Calculated properties

Crystal & Space group & Case & Theory & Film refractive index at 193 nm & Extinction coefficient k of the film at 193 nm \\
\hline
NiV2O6 (nickel(II) metavanadate) & C2/m & gap: own, wavelength: 193, period: 100, width: 30, height: 150 & r2SCAN+U, with independent particles & 2.24 & 1.50 \\
K2PdO2 (potassium palladium oxide) & Immm & gap: HSE06, wavelength: 193, period: 100, width: 30, height: 150 & PBEsol with the gap of HSE06, with independent particles & 2.49 & 1.23 \\